Computed values

We ran HSE06 on Li2Cr3(P2O7)2 [P-1] and found that its calculated band gap is 4.63 eV. When PbPdIO6 [C2] is calculated with HSE06, the calculated band gap is 2.01 eV. When FeO8P2Sr [P-1, #2] is calculated with HSE06, the calculated band gap is 1.34 eV. When CsMnO4P [Pna2_1, #33] is calculated with r2SCAN+U, the calculated band gap is 4.02 eV. When Cu3F8Rh [C222, #21] is calculated with HSE06, the calculated band gap is 0.00 eV. When PdRh2Te4 [C2/m] is calculated with HSE06, the calculated band gap is 0.00 eV. When B6Ni12Sc [R-3m, #166] is calculated with r²SCAN, the calculated band gap is 0.00 eV. When F7Fr3Pb2 [I4/mmm, #139] is calculated with HSE06, the calculated band gap is 4.23 eV. When Cu2Na2O6Po [C2/m, #12] is calculated with r2SCAN+U, the calculated band gap is 1.40 eV. We ran r2SCAN+U on CrFeNiO4 [P2_1, #4] and found that its calculated band gap is 1.88 eV. When C13H15ClMoO3 [P-1] is calculated with HSE06, the calculated band gap is 3.26 eV. When In4La3Sc [P4/mmm, #123] is calculated with r²SCAN, the calculated band gap is 0.00 eV. We ran r2SCAN+rVV10 on Bi5InNb3 [P6/mmm, #191] and found that its calculated band gap is 0.00 eV. When Ba2MnO6Zr [Fm-3m, #225] is calculated with HSE06, the calculated band gap is 3.48 eV. When Cl2Fe2O [Fddd, #70] is calculated with HSE06, the calculated band gap is 3.52 eV. When Sr2ZnSbAs [P21/m] is calculated with HSE06, the calculated band gap is 0.92 eV.